Calculated properties

1. Si(100)-(2×1), with one NH2 and one H on each dimer, and every NH2 on the same side of the row, reaction N-H* + GaMe3 → N-GaMe2* + CH4 (first ligand exchange), 1.18 nm² cell: HSE06-D3(BJ)//r2SCAN+rVV10 with a CCSD(T) cluster correction (remark: not checked against measurements) energy of adsorption of the unreacted species (exothermic taken as negative) -1.06 eV, energy of the separated products relative to the separated reactants -1.55 eV, energy of the adsorbed products relative to the separated reactants, prior to desorption -1.73 eV, ΔE for desorption of the volatile product 0.18 eV
2. bare α-quartz SiO2(0001), closed by siloxane bridges, reaction HfCl4 → HfCl3* + Cl* (dissociative adsorption), 1.44 nm² cell: r2SCAN+rVV10 (remark: not checked against measurements) precursor-state adsorption energy before reaction (negative = bound) -0.39 eV, energy change from the separated reactants to the product, at the best site located 3.00 eV